DFT results

Pb4HgSTe4 in R3m was studied in DFT (r2SCAN), where its formation energy from the elements equals -0.3 eV per atom.
Ba4CuAu3 in P-6m2, hexagonal was studied in PET-OMAD-S (machine-learned potential), where its formation energy from the elements equals -0.4 eV per atom.
Sn2GeSiO8 in Cmm2 was studied in DFT (r2SCAN), where its formation energy from the elements equals -2.0 eV per atom.
Within DFT (PBEsol), ordered Hf1.5Zr0.5Sn in P-4m2, tetragonal is found to have a formation energy from the elements of -0.4 eV per atom.
Within hybrid DFT (HSE06), LiBeP in P63/mmc, hexagonal is found to have a formation energy from the elements of 0.0 eV per atom.
Within DFT (PBEsol), HfTa2W3C6 in P4/mmm, tetragonal is found to have a formation energy from the elements of -0.3 eV per atom.
Within PBEsol+D3(BJ), Tl2Ga2S2TeSe in Pm, monoclinic (remark: doubtful: it includes the strain energy of another functional's geometry) is found to have a formation energy from the elements of -0.3 eV per atom.
Within DFT (r2SCAN), LaAu3Cu2 in P6/mmm, hexagonal is found to have a formation energy from the elements of -0.4 eV per atom.